compound  symmetry  system  method  remark  result
H* on Ru(0001) with 5.9 pre-adsorbed C2H5* per nm²  -  1.02 nm² cell  rev-vdW-DF2  this method missed its lab check on clean surfaces  E_form (ref. H2(g)) -0.58 eV; coverage-induced change in adsorption energy from the clean surface (positive if weaker) 0.04 eV
polar Pca2_1 Hf0.5Zr0.5O2(001) slab between the Zr faces of two ZrB2(0001) electrodes shorted together  -  8 cation planes thick, ordered alloy, AlB2-type ZrB2 strained to fit the film, abrupt single-domain model, polarization counted from cubic fluorite, planes counted from the interface that the polarization points away from  r2SCAN+rVV10  not checked against measurements; the film became distorted at an interface  out-of-plane polar displacement of cations relative to anions in cation layer 2 0.24 Å; out-of-plane polar displacement of cations relative to anions in cation layer 3 0.26 Å; out-of-plane polar displacement of cations relative to anions in cation layer 4 0.26 Å; out-of-plane polar displacement of cations relative to anions in cation layer 5 0.26 Å; out-of-plane polar displacement of cations relative to anions in cation layer 6 0.26 Å; out-of-plane polar displacement of cations relative to anions in cation layer 7 0.17 Å
amorphous In-Ga-Zn oxide (In:Ga:Zn = 3:1:2)  -  O atom (neighbours Zn at 1.97 Å (which has 4 O), In at 2.10 Å (6 O), In at 2.25 Å (6 O), In at 2.60 Å (6 O)), defect-free, quenched sample 3, 1 eV broadening, energy scale calibrated to ZnO's measured peak  LAK with a full core hole on r2SCAN geometries  not checked against measurements; a learned potential made the glass  O K-edge absorption cross section at the 1st of 2 peaks 0.99 Mb; σ_peak (O K-edge, 2nd of 2 peaks) 0.82 Mb
cubic C1 Si1  F-43m, #216  in shear on (111) along [-1-12], other stresses relaxed  HSE06 on r2SCAN geometries  on a coarse k-mesh that may miss the band edges  Eg at the highest stress reached with r2SCAN 0.04 eV